La3Y3ScPd3 (space group P63mc) | GGA-PBE | volume per atom 28.1 Å³/atom
Li3AlP2 (space group I-42d) | r²SCAN | E_f -0.85 eV/atom
RaPoF6 (space group R-3m) | r²SCAN | E_compound − E_competing phases 57 meV per atom
Ta3Ru5B2 (space group P4/mbm) | r²SCAN | center of gravity of the occupied Ru d-projected DOS -3.60 eV
Li4ZnIrO6 (space group C2) | r²SCAN | volume per atom 9.0 Å³/atom
TiNiAs (space group Pnma) | GGA-PBEsol | magnetization M 0.00 μB per atom
Ni3BSb (space group Pm-3m) | r²SCAN | magnetization M 0.00 μB per atom
AgBi2VO6 (space group Cm) | r²SCAN | magnetization M 0.00 μB per atom
La3Sn5 (space group Cmcm) | r²SCAN | volume per atom 29.4 Å³/atom
NaGeVO5 (space group C2/c) | r²SCAN | density 4.10 g/cm3 | E_compound − E_competing phases 32 meV per atom | crystal binding energy relative to isolated atoms 5.19 eV/atom
CuCd2GaTe4 (space group I-42m) | r2SCAN+rVV10 | E_f -0.39 eV/atom
CeIrSi2 (space group Cmcm) | r²SCAN | E_f -1.00 eV/atom